DFT results

Calculations on Mo migration by the vacancy mechanism in IrAl (Pm-3m) (on Ir's site, paired with a vacancy of Ir) with DFT (r2SCAN) (remark: not checked against measurements; the ideal crystal is unstable in this method; a structure wasn't relaxed in its final electronic state; an upper bound; activation energies built on it missed their lab check) yield an activation energy for migration in three dimensions of 5.03 eV and a highest transition-state energy among the impurity hops, referenced to the ground-state impurity–vacancy complex of 4.56 eV.
Calculations on Rh migration by the interstitial mechanism in Ni3Si (Pm-3m) with optB86b-vdW on r2SCAN geometries (remark: not checked against measurements) yield a migration barrier within the (010) plane of 1.19 eV, an activation energy for migration in three dimensions of 1.35 eV and a formation energy of the highest transition state for Rh migration, referenced to bulk Rh of 4.60 eV.
Calculations on Ir migration by the vacancy mechanism in TiSi (Pnma) (on Si's site, paired with a vacancy of Si, axes b < c < a) with optB86b-vdW on r2SCAN geometries (remark: not checked against measurements; an upper bound; activation energies built on it missed their lab check) yield a migration energy along [010] of 2.79 eV, an upper-bound activation energy for migration in three dimensions of 3.06 eV and a highest transition-state energy among the impurity hops, referenced to the ground-state impurity–vacancy complex of 2.73 eV.
Calculations on cadmium diffusing by the vacancy mechanism in TaB2 (tantalum diboride) (No. 191) (substituting for Ta, as a complex with a vacant Ta site) with RPBE on r2SCAN geometries (remark: not checked against measurements; a structure wasn't relaxed in its final electronic state; activation energies built on it missed their lab check) yield a migration barrier within the (001) plane of 5.79 eV, an upper-bound activation energy for migration in three dimensions of 7.62 eV and a highest transition-state energy among the impurity hops, referenced to the ground-state impurity–vacancy complex of 0.60 eV.
With PBEsol on r2SCAN geometries, we obtain for interstitial lithium diffusion in Hf (hafnium) (No. 194) (remark: not checked against measurements; activation energies built on it missed their lab check) a migration energy along [001] of 0.21 eV and an activation energy for migration in three dimensions of 0.61 eV.
Calculations on hafnium diffusing by the vacancy mechanism in TiC (titanium carbide) (No. 225) (substituting for Ti, as a complex with a vacant Ti site) with optB86b-vdW on r2SCAN geometries (remark: not checked against measurements; a lower path may be missing; activation energies built on it missed their lab check) yield an activation energy for migration in three dimensions of 5.86 eV and a highest transition-state energy among the impurity hops, referenced to the ground-state impurity–vacancy complex of 5.86 eV.
With optB86b-vdW on r2SCAN geometries, we obtain for lithium diffusing by the vacancy mechanism in Ni2Si (dinickel silicide) (No. 62) (at a Ni lattice site with a paired Ni vacancy, cell axes ordered b < a < c) (remark: not checked against measurements; activation energies built on it missed their lab check) a migration energy along [010] of 1.32 eV, an upper limit of the migration energy within the (001) plane of 1.36 eV, an upper-bound activation energy for migration in three dimensions of 1.50 eV and a highest transition-state energy among the impurity hops, referenced to the ground-state impurity–vacancy complex of 1.32 eV.
Calculations on osmium diffusing by the vacancy mechanism in TiSi2 (titanium disilicide) (No. 63) (replacing titanium, paired with a titanium vacancy, with a < c < b) with PBEsol on r2SCAN geometries (remark: not checked against measurements; an upper bound; activation energies built on it missed their lab check) yield a migration energy along [100] of 4.46 eV, an upper limit of the migration energy within the (010) plane of 5.01 eV, an upper-bound activation energy for migration in three dimensions of 6.72 eV and a highest transition-state energy among the impurity hops, referenced to the ground-state impurity–vacancy complex of 3.97 eV.
Calculations on interstitial copper diffusion in zincblende cadmium telluride (path: the lowest for long-range travel, charge +1) with DFT-PBEsol (remark: not checked against measurements) yield an Em of 0.40 eV.
Calculations on rhodium diffusing by the vacancy mechanism in ZrC (zirconium carbide) (No. 225) (substituting for C, as a complex with a vacant C site) with DFT (r2SCAN) (remark: not checked against measurements; activation energies built on it missed their lab check) yield an activation energy for migration in three dimensions of 2.76 eV and a highest transition-state energy among the impurity hops, referenced to the ground-state impurity–vacancy complex of 0.90 eV.
Calculations on diffusion of the pair of substitutional Co and a vacancy on Rh sites in bulk CsCl-type RhAl with RPBE (remark: not checked against measurements) yield a migration energy barrier of 3.24 eV.
Calculations on silver-vacancy-assisted migration of silver-site vanadium in 3C-silver (path: the lowest for long-range travel) with RPBE yield an Em of 0.76 eV.
With RPBE, we obtain for diffusion of the interstitial O along the coincidence interface of IrAl(110) with O-terminated α-quartz SiO2(0001) (10:6 surface unit cells, twist angle 0°, in-plane strain in SiO2 of 1.4% and -0.6%) (remark: the same calculation in r2SCAN missed its lab check; an idealized interface; metastable, as the host can rebuild around the defect) a migration energy along [001] of 1.62 eV, a migration energy along [1-10] of 1.53 eV, a lowest activation energy for migration along the boundary minus that in the bulk of 1.28 eV and a migration barrier in the easiest direction minus the bulk's, plus the segregation energy of -2.06 eV.
Calculations on diffusion of the pair of substitutional Si and a vacancy on Cu sites along the (112)[1-10] symmetric tilt grain boundary in θ-CuAl2 with DFT (r2SCAN) (remark: not checked against measurements; a path might leave an antisite behind; a lower path may exist) yield a migration energy along [1-10] of 2.07 eV, a migration energy along [11-1] of 1.94 eV, a lowest activation energy for migration along the boundary minus that in the bulk of 0.87 eV and a migration barrier in the easiest direction minus the bulk's, plus the segregation energy of 0.44 eV.
Calculations on interstitial gold diffusion in rutile tin dioxide (path: the lowest for long-range travel along one line, charge +1) with DFT (r2SCAN) (remark: not checked against measurements) yield an Em of 0.20 eV, a pressure derivative of the migration barrier, dE_m/dP of -2.8 Å3, a strain derivative of the migration barrier for biaxial strain in the (001) plane (tensile positive) of 77 meV/% and a strain derivative of the migration barrier for uniaxial stress along [100] (tensile strain positive) of 15 meV/%.
With optB86b-vdW on r2SCAN geometries, we obtain for Au migration by the vacancy mechanism in RuTi (Pm-3m) (on Ru's site, paired with a vacancy of Ru) (remark: not checked against measurements; an upper bound; activation energies built on it missed their lab check) an activation energy for migration in three dimensions of 3.87 eV and a highest transition-state energy among the impurity hops, referenced to the ground-state impurity–vacancy complex of 3.71 eV.